First-principles data

4H-SiC [P63mc], Ti on C's site, 4H polytype, hexagonal (h) C site, charge +2, Ti relaxed off the site, like an interstitial beside a vacancy, no free-carrier scattering, 1e20 defects/cm³ | r2SCAN + T-matrix and Boltzmann transport (remark: this method missed its lab check on dopants that give free carriers; the defect's scattering is probably a little low) | mean phonon-defect scattering rate τ⁻¹ at a frequency of 2 THz: 0.60 ns⁻¹ | mean phonon-defect scattering rate τ⁻¹ at a frequency of 3 THz: 4.1 ns⁻¹ | mean phonon-defect scattering rate τ⁻¹ at a frequency of 4 THz: 28 ns⁻¹ | mean phonon-defect scattering rate τ⁻¹ at a frequency of 6 THz: 120 ns⁻¹ | mean phonon-defect scattering rate τ⁻¹ at a frequency of 8 THz: 250 ns⁻¹ | mean phonon-defect scattering rate τ⁻¹ at a frequency of 12 THz: 200 ns⁻¹